Computed values

* GeScGaTe4 (R3m), in the unit cell of GeScSbTe4: DFT (LDA) DOS near EF (about ±0.2 eV) 0.429 states/eV per atom
* LuTbFe4 (F-43m): DFT-PBEsol DOS near EF (about ±0.2 eV) 1.853 states/eV per atom, spin polarization near the Fermi level -53.28 %, largest atomic spin magnetic moment 6.104 Bohr magnetons
* FePd6In (P4/mmm): revTPSS DOS near EF (about ±0.2 eV) 0.716 states/eV per atom, spin polarization near the Fermi level -17.47 %, largest atomic spin magnetic moment 3.353 Bohr magnetons
* Au3CuBi4 (P2/m): DFT (LDA) DOS near EF (about ±0.2 eV) 0.406 states/eV per atom